BEEF-vdW gives the (010) surface plane of La2YRhPd2Sn3 (#38) (film thickness 6.5 Å) a near-Fermi-level density of states (DOS, window half-width ≈ 0.2 eV) of 0.850 states/eV per atom.